DFT results

compound; method; remark; harmonic c_V at 100 K [J/g·K]; harmonic c_V at 150 K [J/g·K]; harmonic c_V at 200 K [J/g·K]; harmonic c_V at 250 K [J/g·K]; harmonic c_V at 300 K [J/g·K]; harmonic c_V at 400 K [J/g·K]
amorphous Fe-Co-Nb (29 at.% Co and 11 at.% Nb, balance Fe); DFT-r2SCAN; "a learned potential made the glass; some cells are partly ordered"; 0.229; 0.307; 0.346; 0.367; 0.379; 0.392